Task: estimate the PBE+U result for CdCo3Mn4O12 (Im-3).
Answer: E_form -1.59 eV atom⁻¹

Q: What does DFT (PBEsol) give for Nb3WO8 (C2/m) (+0.75% uniaxial strain along [010])?
A: The length of lattice vector a is 9.870 angstrom, the length of lattice vector b is 5.683 angstrom, the unit-cell edge length c is 4.929 angstrom, the density is 7.095 g/cc, the average nearest-neighbor distance is 1.999 angstrom and the d_min(O–first shell) is 1.966 angstrom.

Q: What does PET-OMat-S (machine-learned potential) give for Nb4CN3 (P3m1) (P3m1 order with 12% unlike pairs)?
A: The E_form is -0.80 eV atom⁻¹.

Task: estimate the DFT (PBEsol) result for sodium arsenide (P63/mmc) (remark: without LO-TO splitting).
Answer: highest phonon wavenumber at q = 0 (without LO–TO splitting) 214 1/cm

In the lab, unstrained RbCl (Fm-3m) shows an electronic permittivity of 2.18 (298 K).
Q: What does DFT (PBEsol) give for rock-salt RbCl (Fm-3m) (-1.5% biaxial strain in the (001) plane)?
A: The frequency of the lowest Γ-point optical mode (negative values denote imaginary frequencies) is 107.7 1/cm and the direction-averaged optical dielectric constant is 2.424.

Task: estimate the DFT-LDA result for an isolated sheet of GeSb2Se4 (remark: doubtful).
Answer: valence band maximum below the vacuum level 5.75 eV

Q: What does DFT (PBE) give for Pt3Rh3Hf2B2 (P4mm)?
A: The length of lattice vector a is 4.001 angstrom, the unit-cell edge length c is 9.262 angstrom, the density is 14.25 g/cc and the average nearest-neighbor distance is 2.219 angstrom.

Q: What does AM05 give for CuNiCo (I4mm)?
A: The V/N is 10.6 A^3/atom.

Q: What does PBE+D3(BJ) give for Mo2WNbS8 (P3m1) (+1% (0001) biaxial strain) (remark: doubtful)?
A: The average DOS within approximately ±0.4 eV of the Fermi level is 0.188 states/eV per atom.

Q: What does DFT (PBEsol) give for Sc2IrLi (Fm-3m)?
A: The V/N is 16.9 A^3/atom.

Q: What does DFT (r2SCAN) give for HfTi2NbO8 (Cmmm) (on the lattice of HfTi2VO8) (remark: doubtful)?
A: The average DOS within approximately ±0.4 eV of the Fermi level is 0.349 states/eV per atom.

Q: What does DFT-LDA give for hexagonal-diamond Ge (P63/mmc) (+0.5% uniaxial strain along [11-20])?
A: The theoretical band gap is 0.00 eV.